Ni2SeTaTe (Pnma, #62), r²SCAN meta-GGA geometry, axes labelled c, a, b from longest to shortest by DFT (r2SCAN) (remark: without dispersion, so weakly bound layers or chains may lie too far apart) -> ballistic conductance per area (across the (001) plane) 0.0528 ×10¹⁵ S/m², ballistic conductance per area (across the (100) plane) 0.470 ×10¹⁵ S/m², ballistic conductance per area (across the (010) plane) 0.402 ×10¹⁵ S/m², ballistic conductance per area (across the (110) plane) 0.416 ×10¹⁵ S/m², ballistic conductance per area (across the (101) plane) 0.441 ×10¹⁵ S/m², ballistic conductance per area (across the (011) plane) 0.394 ×10¹⁵ S/m²
La2SnZn5 (Cmcm, #63), r2SCAN-relaxed structure, a < c < b by r2SCAN+SOC -> ballistic conductance per area (across the (001) plane) 0.249 ×10¹⁵ S/m², ballistic conductance per area (across the (100) plane) 0.355 ×10¹⁵ S/m², ballistic conductance per area (across the (010) plane) 0.193 ×10¹⁵ S/m², ballistic conductance per area (across the (110) plane) 0.348 ×10¹⁵ S/m², ballistic conductance per area (across the (101) plane) 0.339 ×10¹⁵ S/m², ballistic conductance per area (across the (011) plane) 0.241 ×10¹⁵ S/m²
AsCu3S4 (P-43m, #215), crystal structure from r2SCAN by LAK -> ballistic conductance per area (across the (001) plane) 0.152 ×10¹⁵ S/m², ballistic conductance per area (across the (110) plane) 0.157 ×10¹⁵ S/m², ballistic conductance per area (across the (111) plane) 0.153 ×10¹⁵ S/m²
B2Mo3 (P4/mbm, #127), crystal structure from r2SCAN by LAK -> ballistic conductance per area (across the (001) plane) 0.812 ×10¹⁵ S/m², ballistic conductance per area (across the (100) plane) 0.903 ×10¹⁵ S/m², ballistic conductance per area (across the (110) plane) 0.870 ×10¹⁵ S/m², ballistic conductance per area (across the (101) plane) 0.809 ×10¹⁵ S/m², ballistic conductance per area (across the (111) plane) 0.817 ×10¹⁵ S/m²
Al2LiPt (Fm-3m, #225), crystal structure from r2SCAN by hybrid DFT (HSE06) -> ballistic conductance per area (across the (001) plane) 0.681 ×10¹⁵ S/m², ballistic conductance per area (across the (110) plane) 0.689 ×10¹⁵ S/m², ballistic conductance per area (across the (111) plane) 0.724 ×10¹⁵ S/m²
B2 AuZn (Pm-3m), r2SCAN structure by hybrid DFT (HSE06) (remark: the lattice has imaginary phonons at 295 K in one or more functionals) -> ballistic conductance per area (across the (001) plane) 0.903 ×10¹⁵ S/m², ballistic conductance per area (across the (110) plane) 0.888 ×10¹⁵ S/m², ballistic conductance per area (across the (111) plane) 0.928 ×10¹⁵ S/m²
AsCd4Cu7 (Pnnm, #58), structure optimized with r2SCAN, axes chosen so that b > a > c by hybrid DFT (HSE06) -> ballistic conductance per area (across the (111) plane) 0.408 ×10¹⁵ S/m²
AuLa2 (Pnma, #62), r²SCAN meta-GGA geometry, axes labelled c, a, b from longest to shortest by DFT (r2SCAN) -> ballistic conductance per area (across the (111) plane) 0.396 ×10¹⁵ S/m²
Ca5Pb3 (P63/mcm, #193), crystal structure from r2SCAN by DFT (r2SCAN) -> ballistic conductance per area (across the (0001) plane) 0.330 ×10¹⁵ S/m², ballistic conductance per area (across the (10-10) plane) 0.130 ×10¹⁵ S/m², ballistic conductance per area (across the (11-20) plane) 0.129 ×10¹⁵ S/m², ballistic conductance per area (across the (10-11) plane) 0.272 ×10¹⁵ S/m²
GeYZn (P63/mmc, #194), crystal structure from r2SCAN by LAK -> ballistic conductance per area (across the (0001) plane) 0.135 ×10¹⁵ S/m², ballistic conductance per area (across the (10-10) plane) 0.204 ×10¹⁵ S/m², ballistic conductance per area (across the (11-20) plane) 0.203 ×10¹⁵ S/m², ballistic conductance per area (across the (10-11) plane) 0.204 ×10¹⁵ S/m²
L10 PtZn by r2SCAN+SOC (remark: not checked against measurements) -> ballistic conductance per area (across the (001) plane) 0.816 ×10¹⁵ S/m², ballistic conductance per area (across the (100) plane) 0.639 ×10¹⁵ S/m², ballistic conductance per area (across the (110) plane) 0.583 ×10¹⁵ S/m², ballistic conductance per area (across the (101) plane) 0.692 ×10¹⁵ S/m², ballistic conductance per area (across the (111) plane) 0.650 ×10¹⁵ S/m², ballistic conductance per area (mean over all planes) 0.676 ×10¹⁵ S/m²
CaGa4 (I4/mmm, #139), crystal structure from r2SCAN by DFT-PBEsol -> ballistic conductance per area (across the (001) plane) 0.214 ×10¹⁵ S/m², ballistic conductance per area (across the (100) plane) 0.430 ×10¹⁵ S/m², ballistic conductance per area (across the (110) plane) 0.416 ×10¹⁵ S/m², ballistic conductance per area (across the (101) plane) 0.406 ×10¹⁵ S/m², ballistic conductance per area (across the (111) plane) 0.404 ×10¹⁵ S/m²